First-principles data

orthorhombic MgAg14In (Amm2) / DFT-r2SCAN / electrons per atom (filled shells, Ag 4d): 9.9 / band centre from the Fermi level (filled shells, Ag 4d): -4.87 eV / electrons per atom (filled shells, In 5s): 1.5 / band centre from the Fermi level (filled shells, In 5s): -6.09 eV / electrons per atom (filled shells, In 5p): 2.9 / band centre from the Fermi level (filled shells, In 5p): -3.24 eV
tetragonal Tb2CoGa8 (P4/mmm) / DFT-r2SCAN / electrons per atom (filled shells, Tb 5d): 2.6 / band centre from the Fermi level (filled shells, Tb 5d): -2.91 eV / electrons per atom (filled shells, Co 3d): 8.0 / band centre from the Fermi level (filled shells, Co 3d): -1.80 eV / electrons per atom (filled shells, Ga 4s): 1.1 / band centre from the Fermi level (filled shells, Ga 4s): -6.42 eV
monoclinic BiGaO3 (P21/c) / DFT-r2SCAN / electrons per atom (filled shells, Ga 4p): 0.7 / band centre from the valence band top (filled shells, Ga 4p): -3.66 eV / electrons per atom (filled shells, O 2p): 5.0 / band centre from the valence band top (filled shells, O 2p): -2.53 eV
BaAuAl2Ge (I4mm) / DFT-r2SCAN / electrons per atom (filled shells, Ba 5p): 5.9 / band centre from the Fermi level (filled shells, Ba 5p): -13.50 eV / electrons per atom (filled shells, Au 5d): 9.6 / band centre from the Fermi level (filled shells, Au 5d): -5.58 eV / electrons per atom (filled shells, Al 3p): 2.3 / band centre from the Fermi level (filled shells, Al 3p): -3.64 eV
orthorhombic MgAu2Ga3 (Immm) / DFT-r2SCAN / electrons per atom (filled shells, Au 5d): 9.6 / band centre from the Fermi level (filled shells, Au 5d): -5.53 eV / electrons per atom (filled shells, Ga 4s): 1.3 / band centre from the Fermi level (filled shells, Ga 4s): -6.40 eV / electrons per atom (filled shells, Ga 4p): 2.3 / band centre from the Fermi level (filled shells, Ga 4p): -3.89 eV
cubic PdPtZnGa (F-43m) / DFT-r2SCAN / electrons per atom (filled shells, Ga 4s): 1.2 / band centre from the Fermi level (filled shells, Ga 4s): -7.79 eV / electrons per atom (filled shells, Ga 4p): 2.5 / band centre from the Fermi level (filled shells, Ga 4p): -4.44 eV
monoclinic CeAc(BO3)2 (C2/c) / r2SCAN+U / electrons per atom (filled shells, Ce 5d): 1.1 / band centre from the valence band top (filled shells, Ce 5d): -5.60 eV / electrons per atom (filled shells, Ce 4f): 1.2 / band centre from the valence band top (filled shells, Ce 4f): -0.35 eV / electrons per atom (filled shells, Ac 6d): 1.0 / band centre from the valence band top (filled shells, Ac 6d): -5.28 eV
hexagonal RbTaTe3 (P63/mmc) / r2SCAN+rVV10 / electrons per atom (filled shells, Rb 4p): 6.0 / band centre from the Fermi level (filled shells, Rb 4p): -11.70 eV / electrons per atom (filled shells, Ta 5d): 3.9 / electrons per atom (filled shells, Te 5s): 1.8 / band centre from the Fermi level (filled shells, Te 5s): -11.02 eV / electrons per atom (filled shells, Te 5p): 4.5